First-principles data

DFT-PBEsol gives the band of the wag of CH2 bonded to C and Zn (mixed with the rock of CH3 bonded to C; one mode per cell) at the reacting site after the step Hf-O-H* + ZnEt2 → Hf-O-ZnEt* + C2H6 (earlier: HfCl4 binds at O-H and loses Cl as HCl, then H2O replaces the grafted group's Cl with OH, releasing HCl (three times)) on low-cristobalite SiO2(101) (single-silanol coverage: 4.9 nm⁻²) (supercell cross-section 1.6 nm²) (remark: not checked against measurements; another conformer than in r2SCAN+rVV10; the product may have lower forms) an IR intensity per cell with the field normal to the surface of 3.7 km/mol.